Calculated properties

Ag3Hg2In3Te2Se6 (space group P1) by r2SCAN+D4 -> mixing enthalpy with respect to P4̄ Ag₃Hg₂In₃Te₈ and P4̄ Ag₃Hg₂In₃Se₈ 7.684 meV atom⁻¹
Ag₃Hg₂In₃Te₄Se₄ (space group P2) by r²SCAN -> mixing enthalpy with respect to P4̄ Ag₃Hg₂In₃Te₈ and P4̄ Ag₃Hg₂In₃Se₈ 11.71 meV atom⁻¹